Computed values

| compound | case | method | Q_Bader of C (ground state) [e] | CLS_max − CLS_min for C 1s over like atoms (initial state) [eV] |
|---|---|---|---|---|
| clean (100) surface of TiN | C atom (bonded to 3 H and C; one of 4 alike) of intact adsorbed Hf(NEtMe)4, coverage 0.56 per nm² | r2SCAN on r2SCAN+rVV10 geometries | 0.09 | 0.32 |